Mg5ZnO6 (P31m, No. 157), under an applied pressure of 10 GPa by DFT (PBEsol) -> calculated smallest direct gap 3.301 eV
InBNSb (R3m, No. 160), +1.5% [11-20] uniaxial strain by DFT (PBEsol) -> lattice constant a 3.616 Å, lattice constant c 18.06 Å, density 6.302 g/cm³, mean distance to the nearest neighbour 1.886 Å, shortest distance from N to its first shell of neighbours 1.514 Å, longest distance from N to its first shell of neighbours 1.514 Å
AsGaSe2Te (R3m, No. 160) by PBE+D3(BJ) -> density of states at the Fermi level 0.072 states/eV per atom
LuAl3O6 (R3) by DFT (PBEsol) -> energy of formation -3.3 eV per atom
Ti2CS2 (I4/mmm, No. 139), (001) biaxial strain, ε = +0.5% by DFT-LDA (remark: doubtful) -> density of states within about 0.2 eV of the Fermi level 0.291 states/eV per atom
NbWS4 (P-6m2, No. 187) by rev-vdW-DF2 -> lattice constant a 3.244 Å, lattice constant c 12.23 Å, density 6.035 g/cm³, mean distance to the nearest neighbour 2.445 Å
CaIn (Pm-3m, No. 221) by SCAN -> volume 28 Å³ per atom
AlSc3O6 (R3, No. 146), +3% [0001] uniaxial strain by DFT (PBE) -> energy relative to the unstrained cell 6.339 meV/atom, uniaxial stress, positive in tension 6.355 GPa
TaCrN2 (Pmm2) by MACE-MPA-0 (machine-learned potential) -> shear modulus (Hill average) 145.3 GPa, Young's modulus (Hill average) 370.6 GPa, Poisson's ratio (Hill average) 0.275, longitudinal speed of sound in a polycrystal 6.473 km/s, transverse speed of sound in a polycrystal 3.606 km/s, elastic Debye temperature 560.7 K
CaMg5SnGeO2 (Amm2, No. 38) by DFT (PBEsol) -> volume 17 Å³ per atom
W3Ag (P2/m, No. 10), (010) biaxial strain, ε = +2% by DFT (PBE) -> longest distance from W to its first shell of neighbours 3.457 Å, strain normal to the (010) plane -1.848 %
layered hexagonal ScN by DFT (PBE) -> elastic Debye temperature 614.1 K [experiment: ScN (Fm-3m): Debye temperature = 721 K]
VPtNi (Pmmm, No. 47), (001) biaxial strain, ε = +1.5% by MACE-MPA-0 (machine-learned potential) -> volume 13 Å³ per atom
anhydrite (CaSO4) (Cmcm), -0.5% biaxial strain in the (100) plane by r²SCAN+rVV10 (remark: doubtful) -> hole mass (harmonic mean over directions) 3.555 m_e
alpha-GeS (Pnma), at 2 GPa by HSE06 hybrid DFT -> calculated band gap 1.1 eV [experiment: GeS (orthorhombic, Pnma) at ambient pressure: band gap = 1.65 eV (direct)]
L12 Pt3In (Pm-3m) by MS2 (remark: doubtful) -> density of states within about 0.2 eV of the Fermi level 0.720 states/eV per atom, mean Fermi velocity 4.019 10⁵ m/s